Simulation summary

crystal; system; functional; remark; result
methylated amorphous SiO2 (a model of SiOCH), with 2.8 Si-CH3 and 1.4 OH per nm², carrying the product of O-H* + RuCpEt(CO)2 → O-RuEt(CO)2* + CpH; reaction RuEt(CO)2* + H2 → RuH(CO)2* + C2H6, 1.45 nm² cell; r²SCAN+rVV10; "not checked against measurements; one patch of a glass that a learned potential made; the slab may have a lower form"; "transition-state energy (relative to the separated reactants) -0.01 eV; reaction energy (from the separated reactants to the adsorbed products) -0.99 eV; reaction energy (from the separated reactants to the separated products) -0.64 eV; desorption energy of the gaseous product 0.35 eV"
*Al(C₂H₅)I₂ → *Al(C₂H₅)I + *I on Al₃Ti(110) (Al-terminated); -; RPBE//rev-vdW-DF2; the top lies below the separated reactants or products; "activation barrier from the adsorbed reactant -0.01 eV; energy of the transition state relative to the gas-phase reactant -0.98 eV"
one Na atom on free-standing monolayer h-BN with a divacancy; -; HSE06+rVV10 on r²SCAN+rVV10 geometries; the same calculation in r2SCAN+rVV10 missed its lab check; "binding energy (at its deepest site, against the free atom, positive if bound) 3.65 eV; energy relative to the free atom (at the transition state for passing through) -1.47 eV; energy relative to an adatom on the pristine sheet (at its deepest site) -3.52 eV; energy relative to an adatom on the pristine sheet (at the transition state for passing through) -1.33 eV"
zinc- and hafnium-codoped wurtzite GaN, with 8.33% and 8.33% of cation sites occupied, respectively; stress-free, one quasi-random Ga40Zn4Hf4N48 cell; DFT (PBEsol); the same calculation in HSE06 missed its lab check; calculated band gap (counting any defect levels) 1.58 eV